compound, symmetry, theory, nearest-neighbour P–S distance [angstrom], nearest-neighbour Zr–S distance [angstrom]
orthorhombic ZrP2S7, Fddd, r²SCAN+rVV10, 2.01, 2.64